Simulation summary

Task: estimate the r2SCAN meta-GGA result for Sr2LuPaO6 (space group No. 14).
Answer: density-of-states mass of conduction electrons 17 mₑ, effective density of states in the conduction band at 300 K 1.8e+21 cm⁻³, energy separation to the next conduction band 0.00 eV, effective hole mass 1.5 mₑ, hole DOS effective mass 4.3 mₑ and effective DOS Nv (T = 300 K) 2.3e+20 cm⁻³

Q: What does r2SCAN meta-GGA give for zircon-type erbium orthovanadate?
A: The density-of-states mass of conduction electrons is 1.2 mₑ, the effective density of states in the conduction band at 300 K is 3.3e+19 cm⁻³, the energy separation to the next conduction band is 0.57 eV, the effective hole mass is 4.1 mₑ, the hole DOS effective mass is 6.0 mₑ and the effective DOS Nv (T = 300 K) is 3.7e+20 cm⁻³.

Task: estimate the r2SCAN+rVV10 result for C19H12BrN (space group No. 2).
Answer: density-of-states mass of conduction electrons 4.2 mₑ, effective density of states in the conduction band at 300 K 2.1e+20 cm⁻³, energy separation to the next conduction band 0.00 eV, effective hole mass 6.4 mₑ, hole DOS effective mass 5.4 mₑ and effective DOS Nv (T = 300 K) 3.1e+20 cm⁻³

Q: What does r2SCAN+U give for Ag2FeInO4 (space group No. 164)?
A: The density-of-states mass of conduction electrons is 0.42 mₑ, the effective density of states in the conduction band at 300 K is 6.7e+18 cm⁻³, the spacing of the two lowest conduction bands in the spin channel of the CBM is 0.73 eV, the effective hole mass is 2.9 mₑ, the hole DOS effective mass is 4.9 mₑ and the effective DOS Nv (T = 300 K) is 2.7e+20 cm⁻³.